First-principles data

Calculations on tetragonal BiCdO2I (P4/nmm, No. 129) with r²SCAN+rVV10 yield a formation energy per atom of -0.98 eV per atom.
With DFT-PBE, we obtain for tetragonal Ta2CoB2 (P4/mbm, No. 127) (non-spin-polarized) a formation energy per atom of -0.64 eV per atom.
With DFT-r2SCAN, we obtain for tetragonal Ba7Co2O10 (I4/mmm, No. 139) a formation energy per atom of -2.41 eV per atom.
Calculations on TiMnB (Pnma) with DFT-r2SCAN yield a formation energy per atom of -0.57 eV per atom.
With r²SCAN+U, we obtain for orthorhombic Ce3BiO4Cl4 (Pmm2, No. 25) a formation energy per atom of -3.00 eV per atom.
Calculations on monoclinic Fe2TeSe3 (Pm, No. 6) with DFT-r2SCAN yield a formation energy per atom of -0.21 eV per atom.
Calculations on tetragonal Mn3Sb (I4/mmm, No. 139) with DFT-PBE yield a formation energy per atom of 0.10 eV per atom.
Calculations on rhombohedral Zn2AuGaO4 (R-3m, No. 166) with DFT-r2SCAN yield a formation energy per atom of -1.45 eV per atom.
Calculations on orthorhombic Li2H2SeS (Pmc21, No. 26) with DFT-r2SCAN yield a formation energy per atom of -0.80 eV per atom.
With DFT-r2SCAN, we obtain for monoclinic MgSiO2(OH)2 (Pm, No. 6) a formation energy per atom of -2.20 eV per atom.
In the lab, BiCuS2 (Pnma) shows a formation enthalpy of -138.2 kJ/mol (298 K, EMF). With DFT-r2SCAN, we obtain for BiCuS2 (Cmc21) a formation energy per atom of -0.34 eV per atom.
Calculations on cubic LiNi2Si (Fm-3m, No. 225) with DFT-r2SCAN yield a formation energy per atom of -0.48 eV per atom.
Calculations on monoclinic CoAsO4 (P21/c, No. 14) with DFT-PBE yield a formation energy per atom of -1.04 eV per atom.
Calculations on cubic HgSiO2 (Fd-3m, No. 227) with DFT-HSE06 yield a formation energy per atom of -1.90 eV per atom.
With DFT-r2SCAN, we obtain for monoclinic Ag2RuSbO6 (Pm, No. 6) a formation energy per atom of -0.96 eV per atom.
Experiment gives BN (hexagonal, P63/mmc) a formation enthalpy of -254.4 kJ/mol (298 K). With vdW-DF-cx, we obtain for rhombohedral BN (R3m, No. 160) a formation energy per atom of -1.35 eV per atom.